DFT results

With r2SCAN+rVV10, we obtain for monoclinic CdTl2Rb2Br6 in C2/m, no. 12 an electron effective mass m_n* (density of states) of 1.9 m_e, a conduction band effective density of states N_c at 300 K of 6.7e+19 per cm³, an energy separation to the next conduction band of 0.75 eV, a hole eff. mass of 1.0 m_e, a valence-band density-of-states effective mass of 1.6 m_e and an effective DOS N_v (T = 300 K) of 5.2e+19 per cm³. Calculations on trigonal CdMgSrBr6 in P-31c, no. 163 with r2SCAN+rVV10 yield an electron effective mass m_n* (density of states) of 0.39 m_e, a conduction band effective density of states N_c at 300 K of 6.2e+18 per cm³, an energy separation to the next conduction band of 0.43 eV, a hole eff. mass of 5.2 m_e, a valence-band density-of-states effective mass of 17 m_e and an effective DOS N_v (T = 300 K) of 1.8e+21 per cm³. Calculations on cubic Ba3AsCl3 in Pm-3m, no. 221 with r2SCAN+rVV10 yield an electron effective mass m_n* (density of states) of 1.3 m_e, a conduction band effective density of states N_c at 300 K of 3.5e+19 per cm³, an energy separation to the next conduction band of 0.00 eV, a hole eff. mass of 0.43 m_e, a valence-band density-of-states effective mass of 1.0 m_e and an effective DOS N_v (T = 300 K) of 2.6e+19 per cm³. With r2SCAN+rVV10, we obtain for Ta3TeIBr6 in P3m1 an electron effective mass m_n* (density of states) of 5.5 m_e, a conduction band effective density of states N_c at 300 K of 3.2e+20 per cm³, an energy separation to the next conduction band of 0.89 eV, a hole eff. mass of 6.7 m_e, a valence-band density-of-states effective mass of 10 m_e and an effective DOS N_v (T = 300 K) of 8.2e+20 per cm³. With r2SCAN+rVV10, we obtain for C14H14O3P2S in P-1 an electron effective mass m_n* (density of states) of 3.7 m_e, a conduction band effective density of states N_c at 300 K of 1.8e+20 per cm³, an energy separation to the next conduction band of 0.11 eV, a hole eff. mass of 13 m_e, a valence-band density-of-states effective mass of 11 m_e and an effective DOS N_v (T = 300 K) of 9.1e+20 per cm³. With r2SCAN meta-GGA, we obtain for rhombohedral ZnPbTl2F6 in R-3, no. 148 an electron effective mass m_n* (density of states) of 3.1 m_e, a conduction band effective density of states N_c at 300 K of 1.4e+20 per cm³, an energy separation to the next conduction band of 0.74 eV, a hole eff. mass of 1.2 m_e, a valence-band density-of-states effective mass of 3.0 m_e and an effective DOS N_v (T = 300 K) of 1.3e+20 per cm³. Calculations on C11H13CrNO5S in P-1 with r2SCAN+rVV10 yield an electron effective mass m_n* (density of states) of 8.5 m_e, a conduction band effective density of states N_c at 300 K of 6.3e+20 per cm³, an energy separation to the next conduction band of 0.00 eV, a valence-band density-of-states effective mass of 24 m_e, an effective DOS N_v (T = 300 K) of 3e+21 per cm³ and a ΔE(VB1–VB2) of 0.01 eV. Calculations on rhombohedral DyH2I in R-3m, no. 166 with r2SCAN+rVV10 yield an electron effective mass m_n* (density of states) of 4.3 m_e, a conduction band effective density of states N_c at 300 K of 2.2e+20 per cm³, an energy separation to the next conduction band of 0.56 eV, a hole eff. mass of 0.44 m_e, a valence-band density-of-states effective mass of 0.64 m_e and an effective DOS N_v (T = 300 K) of 1.3e+19 per cm³.